Within MS-B86bl, orthorhombic Ir1 Mo1 O5 (space group Amm2) (pressurized to 8 GPa) is found to have a density of electronic states g(E) within roughly 0.2 eV on either side of the Fermi level of 0.236 states/eV per atom.

Within PBEsol, rhombohedral Hf1 N4 Ti2 V1 (space group R3m) (+3% biaxial (0001) strain at constant perpendicular cell length) is found to have a density of electronic states g(E) within roughly 0.2 eV on either side of the Fermi level of 0.528 states/eV per atom, an energy difference ΔE with respect to the unstrained lattice of 34.02 meV atom⁻¹ and a mean in-plane stress σ_∥ (positive = tensile) of 17.98 GPa.

6R-TaS2 (space group R3m) (-2.4% uniaxial strain along [1-100]) was studied in rev-vdW-DF2, where its density of electronic states g(E) within roughly 0.2 eV on either side of the Fermi level equals 0.563 states/eV per atom, its energy difference ΔE with respect to the unstrained lattice equals 6.466 meV atom⁻¹ and its σ (uniaxial, tension positive) equals -4.426 GPa.

C15 ZrCo2 ((001) biaxial strain, ε = +0.5%) was studied in r²SCAN-L, where its density of electronic states g(E) within roughly 0.2 eV on either side of the Fermi level equals 1.292 states/eV per atom, its energy difference ΔE with respect to the unstrained lattice equals 0.495 meV atom⁻¹ and its mean in-plane stress σ_∥ (positive = tensile) equals 1.472 GPa.

FeNi2Te4 (space group C2/m) (+1% biaxial strain in the (100) plane) was studied in MVS, where its density of electronic states g(E) within roughly 0.2 eV on either side of the Fermi level equals 0.779 states/eV per atom, its spin polarization near the Fermi level equals -29.74 % and its largest on-site spin moment equals 2.511 μB.

Within r2SCAN, orthorhombic Bi1 Ti1 Zr2 (space group Cmcm) (uniaxial [001] strain of -1.5%) is found to have a density of electronic states g(E) within roughly 0.2 eV on either side of the Fermi level of 0.997 states/eV per atom.

Within r2SCAN, orthorhombic Co5 Mn2 Ni3 (space group Amm2) is found to have a density of electronic states g(E) within roughly 0.2 eV on either side of the Fermi level of 0.884 states/eV per atom, a spin polarization near the Fermi level of -58.97 % and a largest on-site spin moment of 3.143 μB.

cubic Fe4 Mn1 Ti1 (space group F-43m) ([001], [110] shear strain component = +3.38%) was studied in PBEsol, where its density of electronic states g(E) within roughly 0.2 eV on either side of the Fermi level equals 0.855 states/eV per atom, its spin polarization near the Fermi level equals 16.06 %, its largest on-site spin moment equals 3.183 μB, its energy difference ΔE with respect to the unstrained lattice equals 4.809 meV atom⁻¹ and its shear stress equals 3.781 GPa.

tetragonal Au5 Si3 (space group P4/mmm) was studied in PBEsol, where its density of electronic states g(E) within roughly 0.2 eV on either side of the Fermi level equals 0.379 states/eV per atom.

tetragonal Cu6 Ni1 Zn1 (space group P4/mmm) (+1.5% biaxial (001) strain at constant perpendicular cell length) was studied in r2SCAN, where its density of electronic states g(E) within roughly 0.2 eV on either side of the Fermi level equals 0.348 states/eV per atom, its energy difference ΔE with respect to the unstrained lattice equals 4.712 meV atom⁻¹ and its mean in-plane stress σ_∥ (positive = tensile) equals 4.659 GPa.

Within PBEsol, LaCuO3 (space group Pm-3m) (at 8 GPa) is found to have a density of electronic states g(E) within roughly 0.2 eV on either side of the Fermi level of 0.215 states/eV per atom.

Within r2SCAN, monoclinic As2 P1 Ta2 (space group Cm) is found to have a density of electronic states g(E) within roughly 0.2 eV on either side of the Fermi level of 0.551 states/eV per atom.